First-principles data

formula  symmetry  case  theory  average nearest-neighbor distance [Å]  distance between the top and bottom atomic planes of the slab [Å]  min. internuclear distance [Å]
orthorhombic RuRhPtAl3(010) slab  Amm2  4.2 Å film  r²SCAN  2.563  2.259  2.523